Simulation summary

amorphous InGaZnO4 cooled from the melt at 3 K/ps, Ga atom (bonded to 4 O; 2.64 Å from the defect) at interstitial H (charge -1; as H on metal; nearest metals Ga at 1.8 Å, In at 1.9 Å, Ga at 2.6 Å, In at 2.8 Å and Zn at 3.5 Å) by HSE06 on r2SCAN geometries (remark: such values missed their lab check; a learned potential made the glass; usually not the lowest form at this charge; includes a lasting rearrangement of the glass) => quadrupole coupling C_Q of ⁷¹Ga -21.9 MHz
amorphous In-Ga-Zn-O (In:Ga:Zn = 3:1:1), Ga atom (bonded to 6 O; to 5 O without the defect; 2.40 Å from the defect) at interstitial H (charge +1; as a hydroxyl; nearest metals Ga at 2.4 Å, Zn at 2.4 Å, Zn at 2.7 Å, In at 3.0 Å and In at 3.2 Å) by LAK on r2SCAN geometries (remark: such values missed their lab check; a learned potential made the glass) => quadrupole coupling C_Q of ⁷¹Ga -7.5 MHz